DFT results

When diffusion of interstitial fluorine in cubic Ni3Si (Pm-3m, #221) (F2 pressure of 1 bar, dilute limit assumed, compound phases excluded) is calculated with r²SCAN + harmonic transition-state theory (remark: not checked against measurements), the log10 P (permeability in atoms/m/s, T = 100 °C) is -19.0, the log10 P (permeability in atoms/m/s, T = 400 °C) is -2.2 and the log10 P (permeability in atoms/m/s, T = 800 °C) is 5.6.
We ran rev-vdW-DF2//r²SCAN+rVV10 on the reaction Cl* + H* → HCl(g) (recombinative desorption) at two top atoms that surface each other across a trough (Si-Cl and Si-H) on hydrogen-passivated silicon (110) surface outside the reaction site (1.25 nm² simulation cell) (remark: r2SCAN+rVV10 missed its lab check on barriers) and found that its activation energy barrier (E_a) is 2.76 eV, its reverse activation barrier measured from the adsorbed final state is -0.07 eV and its energetic span of the reaction path, desorption included (largest rise from any state to a later one) is 3.07 eV.
When nitrogen substituting for oxygen in amorphous indium zinc oxide with In:Zn = 1:5 (O site whose first shell was Zn at 1.94, 1.94, 2.03 and 2.14 Å, electron chemical potential at the CBM, atomic chemical potentials set by ½N2 and ½O2) is calculated with r²SCAN (remark: a learned potential made the glass; not checked against measurements, and a related check on crystals missed; one site in one model), the ΔE_f (charge +1) is 5.46 eV.
When the reaction butanal → C4H7O* + H* (by C-H scission) on TiN(111) terminated by a full O overlayer where the next N plane would sit, with one H per three O (0.93 nm² periodic slab model) is calculated with optB88-vdW//r²SCAN+rVV10 (remark: r2SCAN+rVV10 missed its lab check on barriers; a lower path may exist), the E_TS − E_IS, with the adsorbed state as initial state (IS) is 3.44 eV and the transition-state energy relative to the separated reactants is 2.59 eV.
We ran LAK + Boltzmann transport with a constant relaxation time on Ta2N (P-31m) (r2SCAN structure) (remark: the same calculation in r2SCAN missed its lab check on Hall coefficients for a constant mean free path; so anisotropic that a polycrystal's value can lie far from the mean) and found that its 295 K ordinary Hall coeff. (low field, B along a, − for electrons, + for holes) is -2.17 ×10⁻¹⁰ m³/C, its ordinary Hall coefficient R_0 in the low-field limit (T = 295 K, H ∥ c, negative for electrons) is 1.19 ×10⁻¹⁰ m³/C and its orientationally averaged weak-field ordinary Hall coefficient at 295 K is -1.05 ×10⁻¹⁰ m³/C.
We ran r²SCAN-D4//ωB97X-D3(BJ) on the gas-phase ion-pair formation e⁻ + SeCl(OEt) → SeCl⁻ + OEt⁺ (rearranged) + e⁻ (remark: not checked against measurements) and found that its reaction threshold energy from thermochemistry at 0 K is 6.28 eV.
We ran B2GP-PLYP-D3(BJ)//ωB97X-D3(BJ) on the gas-phase dissociative ionization e⁻ + HiPr-fmd → CH3CHNCHNHCH(CH3)2 + CH3⁺ + 2 e⁻ (parent molecule: N,N'-diisopropylformamidine) (remark: this method's mean absolute error is over its lab check's limit) and found that its reaction threshold energy from thermochemistry at 0 K is 13.01 eV.
We ran r²SCAN ΔSCF on r²SCAN+rVV10 geometries on an F atom (bonded to C; one of 4 alike) of intact adsorbed C2F4 on clean Cu(111) (areal coverage of 1.14 per square nanometer) (remark: its lab check passed, but had no case like this) and found that its F 1s binding energy (referenced to the Fermi level, calibrated to one measured line) is 685.54 eV.